Computed values

DFT (r2SCAN) predicts that lithium yttrium platinum germanide (LiYPtGe) in F-43m has a valence-band separation E_v1 − E_v2 of 0.25 eV.